crystal	space group	case	functional	average voltage for complete sodium deintercalation [V]
NaTiVO4	P21	element: Na	r2SCAN+U	2.78
monoclinic NaYNiRuO₆	Pc, monoclinic	element: Na	r2SCAN+U	4.33